Computed values

| Crystal | Symmetry | Theory | Remark | Highest zone-center phonon [cm⁻¹] |
|---|---|---|---|---|
| In2GaAsSb2 | I-4m2, no. 119 | PET-MAD-S 1.6 (machine-learned potential) | without LO-TO splitting | 213 |